Simulation summary

MACE-MPA-0 (machine-learned potential) run on NaAg4Br5 (I4/mmm, #139), +0.8% biaxial strain in the (001) plane finished: wavenumber of the lowest-lying optical phonon at the Brillouin zone centre (negative if imaginary) = 19.74 cm-1
PET-OMat-S (machine-learned potential) run on NiY2GeO6 (R-3, #148) finished: wavenumber of the lowest-lying optical phonon at the Brillouin zone centre (negative if imaginary) = 93.15 cm-1